Task: estimate the r2SCAN+rVV10 result for monoclinic UCs2O2Br4 (space group P21/c).
Answer: average Cs vibrational frequency ω_av 55 cm-1, average U vibrational frequency ω_av 130 cm-1, average O vibrational frequency ω_av 409 cm-1 and average Br vibrational frequency ω_av 91 cm-1